| Crystal | Space group | Case | Method | Remark | Result |
|---|---|---|---|---|---|
| OsTlCl6 | R-3m | - | MVS | - | largest spin moment on one atom 2.035 μB |
| β-selenium dioxide | Pmc21 | - | PBE0 | - | computed smallest direct gap 6.176 eV |
| Ti3Co2Cu | P4/mmm | +3% (001) biaxial strain | PET-OMat-S (machine-learned potential) | - | energy relative to the unstrained cell 9.313 meV/atom; mean in-plane stress, positive in tension 3.607 GPa |
| LiScNiSi | F-43m | (001) in-plane biaxial strain of +2.4%, no out-of-plane cell relaxation | BLYP | doubtful: the differences between the cells may be largely numerical noise or rounding; without LO-TO splitting | highest zone-center phonon 417 cm⁻¹ |